Mg-Ti-Cu-Zn compound MgTiCuZn (space group F4̄3m, #216), at 20 GPa | DFT (PBEsol) | density of states N(E) averaged over approximately EF ± 0.2 eV 0.470 states/eV per atom | mean magnitude of the group velocity on the Fermi surface 4.496 10⁵ m/s
GaAl2PSb2 (space group Imm2) | DFT (PBEsol) | formation energy per atom -0.20 eV/atom
Sr2Ca2Bi2S (space group I4/mmm), -1.5% uniaxial strain along [001] | GW (G0W0 from HSE06) | calculated lowest direct band-gap energy E_dir 1.376 eV
Pd-Ni-Ag-Sn compound PdNi₂AgSn₂ (space group Cmmm, #65) | HSE06 hybrid DFT | formation energy per atom -0.19 eV/atom